Computed values

Compound	Symmetry	System	Functional	Remark	Result	lab value
TlPb₂SbO₄	Pmn2₁	-	DFT-HSE06	-	computed band gap 2.92 eV	-
Ga(CO₃)F	C222₁	-	r²SCAN+rVV10	-	net moment 0.00 μB/atom	-
ScTi₃Sb₄	Fmmm	-	r²SCAN+rVV10	-	energy of formation -0.70 eV/atom	-
ScNbF₇	I4/mmm	-	HSE06+D3	-	computed least direct gap 4.11 eV; density 3.88 g/cm³	-
Mn₄Zn₃Ga₂	I4/mmm	-	DFT-r2SCAN	-	largest atomic moment 3.81 μB; magnetisation 0.00 T; size of the spin polarisation at Fermi level 0.00 %; lead of parallel spins over the best other order -17 meV per magnetic atom	-
Mn₄FeSiB₂	I4/mcm	-	r²SCAN with spin-orbit coupling in second variation	-	orbital moment of the most magnetic atom in r2SCAN 0.012 μB	-
lacunar spinel GeV₄S₈	-	-	DFT-r2SCAN	-	density 3.77 g/cm³; energy above competing phases 4 meV/atom; cohesive energy 4.59 eV/atom	density 3.932 g/cm³ (cubic, calculated from X-ray cell)
NiAg₃	P4/nmm	-	DFT-r2SCAN	the magnetic order is undecided	largest atomic moment 0.71 μB; magnetisation 0.11 T; size of the spin polarisation at Fermi level 45 %; lead of parallel spins over the best other order 0.0 meV per magnetic atom	-
Mg₇Mo₂O₁₀	C2/m	-	r²SCAN+U	-	shear modulus 72 GPa; Young's modulus 184 GPa	-
ScTiOsO6	P321	-	r²SCAN+U	-	density 6.28 g/cm³; energy above competing phases 2 meV/atom	-
ordered Ba₀.₅Ca₀.₅GeO₃	P1̄	without spin polarization	DFT-r2SCAN	-	density 4.66 g/cm³; cohesive energy 5.42 eV/atom	-
LuCoO3	P63cm	-	r²SCAN+U	-	density 8.00 g/cm³; energy above competing phases 78 meV/atom; states at Fermi level 0.03 per eV per atom	-
CaFeAs₂	P2₁/m	double counting: fixed, kelvin: 600	PBEsol+DMFT at 600 K with a fixed double counting, paramagnetic	-	paramagnet's gap by DMFT 0.0 eV; mass enhancement by DMFT 1.60; electronic heat capacity coefficient γ by DMFT, per formula unit 8.3 mJ/(mol K²); paramagnet's largest lasting local moment along one axis by DMFT 0.60 μB; largest instantaneous local moment along one axis by DMFT 1.87 μB	-
In₄C	P1̄	-	DFT-r2SCAN	-	density 6.73 g/cm³; cohesive energy 3.43 eV/atom; states at Fermi level 0.36 per eV per atom	-
Cs₅Au₆	P4/mmm	(112) face	DFT-r2SCAN	-	surface energy 0.20 J/m2	-
SrZnNiO₃	Pmmm	-	r²SCAN+U	-	density 6.03 g/cm³	-
NiMo₂O₇	Pbcn	-	r²SCAN+U+rVV10	the magnetic order is undecided	largest atomic moment 1.70 μB; magnetisation 0.20 T; lead of parallel spins over the best other order 0.0 meV per magnetic atom	-
Sr₃SnOSe₄	Pca2₁	-	DFT-r2SCAN	-	density 4.89 g/cm³; energy above competing phases 21 meV/atom; cohesive energy 4.35 eV/atom	-
TaMn₂Fe₆	Cmc2₁	-	DFT-r2SCAN	-	largest atomic moment 4.06 μB; magnetisation 1.68 T; size of the spin polarisation at Fermi level 37 %; lead of parallel spins over the best other order -7 meV per magnetic atom	-
OsSe₆	C2	-	r²SCAN+rVV10	-	net moment 0.00 μB/atom	-
AlO(NO₃)	I4̄	-	r²SCAN+rVV10	-	volume 10.9 Å³/atom	-
CoSn2O2F3	P21/c	-	r²SCAN+U+rVV10	-	density 5.48 g/cm³; energy above competing phases 41 meV/atom	-
CsLiMnS₂	I4̄m2	(103) face	DFT-r2SCAN	may be polar	surface energy 0.42 J/m2	-
boron subphosphide	Cmce	-	DFT-r2SCAN	-	net moment 0.00 μB/atom	-
Bi₂CoTe₅	C2/m	-	r²SCAN+rVV10	-	energy of formation -0.07 eV/atom	-
YFeCo₃Ni	P6̄m2	-	DFT-r2SCAN	-	density 7.55 g/cm³; energy above competing phases 123 meV/atom; cohesive energy 4.69 eV/atom; states at Fermi level 0.97 per eV per atom	-
CaCuSeF	P4/nmm	-	DFT-r2SCAN	-	computed band gap 1.82 eV	-
NiSb₂Te₅	P3	-	r²SCAN+rVV10	-	volume 29.9 Å³/atom	-
Bi₅Fe₇O₁₈	C2	-	DFT-HSE06	-	computed band gap 2.66 eV	-
Sr₂MoO₄	P2₁/c	-	r²SCAN+U	-	density 5.51 g/cm³; energy above competing phases 60 meV/atom	-
CaLaMgTaO₆	P1̄	-	DFT-r2SCAN	-	bulk modulus 154 GPa	-
LaVS₄	I4₁/acd	-	r²SCAN+rVV10	-	volume 25.3 Å³/atom	-